Simulation summary

Within r²SCAN + T-matrix and Boltzmann transport, the P vacancy in zinc-blende AlP (+3 charge state, 1 × 10²⁰ defects per cm³, excluding phonon scattering by free carriers) (remark: this method missed its lab check on dopants that give free carriers; the defect's scattering is probably a little low; a lower structure may have been missed; this charge state may not be the stable one) is found to have a lattice contribution to the thermal conductivity at 200 K of 49.0 W/m·K, a lattice contribution to the thermal conductivity at 400 K of 29.9 W/m·K and a lattice contribution to the thermal conductivity at 600 K of 22.5 W/m·K.
the gas-phase dissociation SiMe(NC4H8)⁺ → SiMe + NC4H8⁺ (rearranged) (ligand: pyrrolidino) was studied in ωB97M-V//ωB97X-D3(BJ) (remark: not checked against measurements), where its dissociation energy at 0 K equals 1.74 eV.
an isolated neutral Mg–P atom pair (b = 0 trajectory on the lowest electronic state found, as a function of relative translational energy) was studied in scalar-relativistic PBE0 (remark: not checked against measurements), where its turning-point distance for a collision energy of 1 eV equals 1.884 Å, its turning-point distance for a collision energy of 3 eV equals 1.727 Å, its turning-point distance for a collision energy of 10 eV equals 1.464 Å, its turning-point distance for a collision energy of 30 eV equals 1.134 Å, its turning-point distance for a collision energy of 100 eV equals 0.816 Å and its turning-point distance for a collision energy of 300 eV equals 0.597 Å.
Within transition-state theory on optB88-vdW//r²SCAN+rVV10, the reaction [C5H7O2]* + Ru(EtCp)2 → EtCp* + [C5H7O2]Ru(EtCp)* (Ru(EtCp)2 = bis(ethylcyclopentadienyl)ruthenium) at a full inhibitor layer of acetylacetone (enol) (bound by Hacac → C5H7O2* + ½ H2; 3.3 per nm²), less one molecule per cell, on bare Mo(110) slab (at a gas pressure of 10 Pa, in a 1.54 nm² simulation cell) (remark: not checked against measurements; from a constrained structure, not a true saddle; the reference layer relaxed to a lower form; with estimated vibrations) is found to have a log10(k/s⁻¹) from the adsorbed state at 250 °C of -33.2.